DFT results

The Al_C defect in 4H-silicon carbide (h configuration on the C sublattice, M(q = 0) = 1 μ_B, M(q = -1) = 0 μ_B, with the q = -1 state metastable) was studied in HISS (remark: the same atoms are lower as another defect; such values missed their lab check), where its PL band width W(0 K) for electron capture by the 0 state equals 0.42 eV and its emission linewidth at 0 K for hole capture by the -1 charge state equals 0.40 eV.